Computed values

We ran PBE+D3(BJ) on a two-dimensional structure of monoclinic Cd1 Cl4 Mg1 [C2/m] (2-layer slab) and found that its computed bandgap energy is 4.09 eV.
We ran PBE+D3(BJ) on a two-dimensional structure of trigonal Ga1 In1 S2 [P3m1] (1 monolayer) (remark: doubtful) and found that its ionization potential (IP) is 6.20 eV.
We ran PBEsol on ZrTi3Si8 [Amm2] and found that its length of lattice vector a is 7.161 angstrom, its lattice parameter b is 3.563 angstrom and its c lattice constant is 13.69 angstrom.
When tetragonal Hf3 Se4 Si4 Zr1 [I4mm] is calculated with PBEsol, the formation enthalpy is -1.11 eV atom⁻¹.
When the (101) surface of Zr2Si [I4/mcm] (10.3 Å film) is calculated with RPBE (remark: doubtful: it includes the strain energy of another functional's geometry), the surface formation energy is 1.92 J/m^2.
When the neutral Li vacancy (5-fold site) in monoclinic Ag1 F5 Li4 [C2/m] (30-site supercell, all Δμ = 0 relative to the elemental phases) is calculated with SevenNet-l3i5 (machine-learned potential), the E_form is 4.32 eV.
In the lab, bulk Ga2O3 (β, C2/m) shows a smallest direct gap of 4.9 eV (ARPES). We ran HSE06@PBE on a (100)-oriented surface of β-gallium sesquioxide (18.2 Å thick film) and found that its computed E_g^dir is 3.684 eV.
We ran revPBE on a (11-20)-oriented surface of trigonal copper indium oxide (CuInO2) [P3m1] (5.1 Å thick film) and found that its E_vac − E_CBM is 4.48 eV.
We ran PBE on Zn-site Fe in hexagonal zinc monoselenide (25% Fe doping, +2% biaxial strain in the (0001) plane) and found that its net spin magnetic moment per cell is 4 Bohr magnetons and its largest local magnetic moment (spin contribution) is 3.383 Bohr magnetons.
We ran PBEsol on a (11-20)-oriented surface of rhombohedral As1 Bi1 Ga2 [R3m] (8.5 Å thick film) and found that its average nearest-neighbor distance ⟨d_NN⟩ is 2.532 angstrom, its separation of the film's two opposite outermost atomic planes is 7.479 angstrom and its minimum distance between any two atoms is 2.462 angstrom.
We ran PBE on monoclinic Ga4 Ru3 [C2/m] and found that its near-Fermi-level density of states (DOS, window half-width ≈ 0.2 eV) is 0.747 states/eV per atom.
When Ta2Br5Cl3 [Cm] is calculated with PBE+D3(BJ), the formation enthalpy is -1.22 eV atom⁻¹.